Simulation summary

Calculations on BaCaMo2O8 (space group I-4) with DFT-LDA yield a calculated energy band gap of 3.7 eV. Calculations on TiIrAl4 (space group Cmmm) with PBEsol+DMFT yield a calculated energy band gap of 0.0 eV.